Compound & Symmetry & Case & Functional & Remark & Result \\
\hline
Cu₅Zn₂Ga & I4/mmm & - & MACE-MPA-0 (machine-learned potential) & - & lowest Γ-point phonon frequency excluding acoustic modes (imaginary reported as negative) 109.4 cm^-1 \\
MoSe3 & P6322 & - & DFT (LDA) & doubtful: the cell's symmetry or starting geometry may have kept it from a lower structure & DOS within ~0.2 eV of E_F 0.780 states/eV per atom \\
MoP & P63/mmc & +2% biaxial strain in the (0001) plane & DFT-PBEsol & - & DOS within ~0.2 eV of E_F 0.414 states/eV per atom; ⟨v_F⟩ 5.972 10⁵ m/s; energy difference ΔE with respect to the unstrained lattice 11.57 meV per atom; ⟨σ_∥⟩ (tension positive) 6.709 GPa \\
In₃ScO₆ & R-3 & under +3.6% shear between [11-20] and [0001] & DFT-PBEsol & - & electron effective mass 0.25 m_e \\